{"compound": "reaction Al(N(CH3)2)2(hfac)* → Al(N(CH3)2)2* + hfac* on Al/Cu-terminated η2-CuAl(001) (axes b < c < a)", "system": "hfac: hexafluoroacetylacetonate", "method": "optB88-vdW//rev-vdW-DF2", "remark": "the same calculation in rev-vdW-DF2 missed its lab check; the barrier may be too low, as DFT didn't follow the whole path", "activation barrier from the adsorbed reactant [eV]": 0.84, "energy of the transition state relative to the gas-phase reactant [eV]": -3.27}
{"compound": "reaction Ru(PhEt)(chd)* → Ru(cyclo[C(CHCH3)CHCHCHCHCH])(chd)* + H* on Ru(0001) precovered with 7.5 CO per nm²", "system": "1.59 nm² cell, PhEt: ethylbenzene, chd: 1,3-cyclohexadiene", "method": "rev-vdW-DF2", "remark": "this method missed its lab check on clean surfaces' barriers; the barrier may be too high, as the path starts above the reactants' lowest state", "activation barrier from the adsorbed reactant [eV]": 0.48, "energy of the transition state less that on the clean surface, both relative to the gas [eV]": 0.17}
{"compound": "reaction Ru(EtCp)2* → Ru(EtCp)* + (EtCp)* on Al-terminated RuAl(100) precovered with 4.3 C2H5 per nm²", "system": "1.61 nm² surface supercell", "method": "rev-vdW-DF2", "remark": "this method missed its lab check on clean surfaces' barriers; the saddle has no imaginary mode on a rigid slab; DFT didn't follow the whole path", "activation barrier from the adsorbed reactant [eV]": 2.66, "energy of the transition state relative to the gas-phase reactant [eV]": 2.06}
{"compound": "SiCl4(ads) → SiCl3(ads) + Cl(ads) on Si-terminated CoSi2(111) at an EtCp precoverage of 3.4 nm⁻²", "system": "1.49 nm² surface supercell", "method": "RPBE//rev-vdW-DF2", "remark": "the layer has a lower arrangement that the search missed; the barrier may be too low, as DFT didn't follow the whole path; the reactant is unbound in this method, so this means little", "activation barrier from the adsorbed reactant [eV]": 2.52}
{"compound": "reaction RhCp(CO)2* → Rh(cyclo[CCHCHCHCH])(CO)2* + H* on Rh(111) precovered with 7.6 CO per nm²", "system": "1.57 nm² surface supercell", "method": "RPBE//rev-vdW-DF2", "activation barrier from the adsorbed reactant [eV]": 1.58, "energy of the transition state relative to the gas-phase reactant [eV]": 1.52, "energy of the transition state less that on the clean surface, both relative to the gas [eV]": 1.77}
{"compound": "reaction Ni(dmap)2* → Ni(dmap)* + dmap* on Al/Ni-terminated NiAl(110) precovered with 11.0 H per nm²", "system": "1.64 nm² cell, dmap: 1-dimethylamino-2-propoxide", "method": "RPBE//rev-vdW-DF2", "remark": "the barrier may be far too high, as the path may not begin at the reactant's lowest pose; the saddle has no imaginary mode on a rigid slab; the surface itself rearranges; a lower path may have been missed; DFT didn't follow the whole path", "activation barrier from the adsorbed reactant [eV]": 0.71}
{"compound": "reaction OH* → H* + O* on Al/Cu-terminated θ-CuAl2(101)", "method": "r2SCAN+rVV10//rev-vdW-DF2", "remark": "the same calculation in rev-vdW-DF2 missed its lab check", "activation barrier from the adsorbed reactant [eV]": 0.93}
{"compound": "surface reaction cyclo[CH2CH2CH2CH2CH2CH](ads) → cyclo[CH2CH2CH2CH2CHCH](ads) + H(ads) on Ir(100)", "method": "rev-vdW-DF2", "remark": "this method missed its lab check", "activation barrier from the adsorbed reactant [eV]": 0.34}